Task: estimate the PBE0-D3(BJ) result for the gas-phase reaction ZrBr4 → ZrBr3 + Br.
Answer: reactant Zr-Br distance to the leaving group 2.463 Å, total Mayer-Wiberg bond order to the leaving ligand 1.11, relaxed stretching force constant of the bond being broken 212 N/m, Q_Bader(L), L = leaving ligand, reactant geometry -0.55 e and bond snapping energy (electronic, unrelaxed fragments) 445 kJ/mol

Q: What does ωB97M-V//ωB97X-D3(BJ) give for the gas-phase dissociative electron attachment e⁻ + Ta(NtBu)(NH2)3 → Ta(NH2)3⁻ + NtBu (remark: not checked against measurements)?
A: The thermodynamic threshold (T = 0 K) is 6.16 eV.

Task: estimate the r²SCAN-D4//ωB97X-D3(BJ) result for the gas-phase reaction HfCl4 + Si(OH)(NH2)3 → Hf(OSi(NH2)3)Cl3 + HCl (second reactant: a molecular model of a silanol on nitride; surface modeled: silicon nitride) (remark: not checked against measurements; the saddle lies below the separated products; another of the model's groups binds in the highest saddle, which may lie too low).
Answer: enthalpy of activation at 298 K (singlet pathway, from separated reactants) -56.1 kJ/mol

Q: What does DFT (PBEsol) give for vacancy-assisted diffusion of substitutional S on O sites in polar orthorhombic HfO2 (Pca2_1, #29) (path: the lowest for long-range travel along one line, charge +2) (remark: a rival form or path lies close; not checked against measurements)?
A: The ΔV_m (> 0 if the migration barrier rises under compression) is 4.6 Å³, the slope of migration energy vs. tensile biaxial strain in the (001) plane is -179 meV/% and the change in migration barrier per unit tensile strain, uniaxial stress along [100] is -80 meV/%.